Formula; Symmetry; System; Functional; Result
stishovite (SiO₂); No. 136; under uniaxial strain of -1.2% in the [110] direction; PBEsol; mean transverse strain ε_trans 0.128 %
MnSi₂; No. 140; -; LDA; "average DOS within approximately ±0.2 eV of the Fermi level 0.592 states/eV per atom; Hill shear modulus 127.0 GPa; Young's modulus E in the Hill approximation 315.4 GPa; C11 414.3 GPa; C12 99.48 GPa; C13 102.1 GPa"